| formula | case | theory | remark | result |
|---|---|---|---|---|
| a-SiO2 with a surface OH coverage of 4.1 per nm² | inhibitor layer of benzoic acid (bound by PhCOOH + OH* → C7H5O2* + H2O), supercell area of 1.45 nm² | rev-vdW-DF2//r²SCAN+rVV10 | r2SCAN+rVV10 missed its lab check on layers' densities and losses; one patch of a glass that a learned potential made; the slab has a lower form | areal density at saturation (limit: no sites left, or further molecules bound more than 0.7 eV less strongly than the first) 3.4 molecules per nm² |
| clean, unfunctionalized surface of amorphous Al2O3 | inhibitor layer of aniline (bound by aniline → C6H6N* + H*), supercell area of 1.11 nm² | r²SCAN+rVV10 | this method missed its lab check on layers' densities and losses; one patch of a glass that a learned potential made | areal density at saturation (limit: no sites left, or further molecules bound more than 0.7 eV less strongly than the first) 2.7 molecules per nm² |
| bare Cu(111) | inhibitor layer of ethanethiol (bound by EtSH → C2H5S* + ½ H2), 1.48 nm² cell | RPBE//r²SCAN+rVV10 | r2SCAN+rVV10 missed its lab check on layers' densities and losses | areal density at saturation (limit: no sites left, or further molecules bound more than 1.0 eV less strongly than the first) 6.1 molecules per nm² |
| bare Mo(110) | inhibitor layer of phenylphosphonic acid (bound by PhPO3H2 → PC6H6O3* + ½ H2), 1.54 nm² cell | optB88-vdW//r²SCAN+rVV10 | r2SCAN+rVV10 missed its lab check on layers' densities and losses | areal density at saturation (limit: no sites left, or further molecules bound more than 2.0 eV less strongly than the first) 2.0 molecules per nm² |
| clean (110) surface of tungsten | inhibitor layer of butanoic acid (bound by nPrCOOH → C4H7O* + O* + ½ H2), supercell area of 1.48 nm² | optB88-vdW//r²SCAN+rVV10 | r2SCAN+rVV10 missed its lab check on layers' densities and losses; the first product reacted further | areal density at saturation (limit: no sites left, or further molecules bound more than 1.9 eV less strongly than the first) 4.0 molecules per nm² |
| a-HfO2 with a surface OH coverage of 6.7 per nm² | inhibitor layer of methanethiol (bound by MeSH + OH* → CH3S* + H2O), supercell area of 1.19 nm² | rev-vdW-DF2//r²SCAN+rVV10 | r2SCAN+rVV10 missed its lab check on layers' densities and losses; one patch of a glass that a learned potential made | areal density at saturation (limit: no sites left, or further molecules bound more than 0.5 eV less strongly than the first) 3.3 molecules per nm² |
| a-Si3N4 surface bearing 4.3 NH2 groups and 4.3 NH groups per nm² | inhibitor layer of benzotriazole (bound by benzotriazole + NH2* → C6H4N3* + NH3), supercell area of 1.16 nm² | ωB97M-V//r²SCAN+rVV10 | r2SCAN+rVV10 missed its lab check on layers' densities and losses; one patch of a glass that a learned potential made; the slab has a lower form | areal density at saturation (limit: no sites left, or further molecules bound more than 0.6 eV less strongly than the first) 3.4 molecules per nm² |
| hydroxylated m-ZrO2(-111) slab carrying 4.5 bridging OH per nm² | inhibitor layer of 3-hexyne (bound by hexyne + H* → C6H11*), supercell area of 1.33 nm² | rev-vdW-DF2//r²SCAN+rVV10 | r2SCAN+rVV10 missed its lab check on layers' densities and losses; sensitive to the site; this layer may not form | areal density at saturation (limit: no sites left, or further molecules bound more than 0.5 eV less strongly than the first) 3.0 molecules per nm² |
| OH/H-terminated Si(100)-(2×1) (one of each per dimer, all OH on the same side of the dimer row) | inhibitor layer of butanethiol (bound by BuSH + OH* → C4H9S* + H2O), supercell area of 1.18 nm² | optB88-vdW//r²SCAN+rVV10 | r2SCAN+rVV10 missed its lab check on layers' densities and losses; this layer may not form | areal density at saturation (limit: no sites left, or further molecules bound more than 0.5 eV less strongly than the first) 3.4 molecules per nm² |
| bare TiN(100) slab | inhibitor layer of HCOOH (bound by HCOOH → CHO2* + ½ H2), supercell area of 1.78 nm² | optB88-vdW//r²SCAN+rVV10 | r2SCAN+rVV10 missed its lab check on layers' densities and losses; its electronic state is in doubt | areal density at saturation (limit: no sites left, or further molecules bound more than 1.5 eV less strongly than the first) 5.6 molecules per nm² |
| amorphous Ta2O5 with 4.7 OH per nm² | inhibitor layer of butanethiol (bound by BuSH + OH* → C4H9S* + H2O), 1.27 nm² cell | ωB97M-V//r²SCAN+rVV10 | r2SCAN+rVV10 missed its lab check on layers' densities and losses; one patch of a glass that a learned potential made; the full layer is unfavourable at 200 °C and 100 Pa; the slab has a lower form | areal density at saturation (limit: no sites left, or further molecules bound more than 0.6 eV less strongly than the first) 3.9 molecules per nm² |
| bare Ru(0001) | inhibitor layer of 1-octanethiol (bound by OctSH → C8H17S* + ½ H2), 1.57 nm² cell | r²SCAN+rVV10 | this method missed its lab check on layers' densities and losses | areal density at saturation (limit: no sites left, or further molecules bound more than 2.0 eV less strongly than the first) 5.7 molecules per nm² |
| clean (111) surface of platinum | inhibitor layer of butanal (bound by butanal → C4H7O* + ½ H2), supercell area of 1.67 nm² | optB88-vdW//r²SCAN+rVV10 | r2SCAN+rVV10 missed its lab check on layers' densities and losses | areal density at saturation (limit: no sites left, or further molecules bound more than 0.9 eV less strongly than the first) 5.4 molecules per nm² |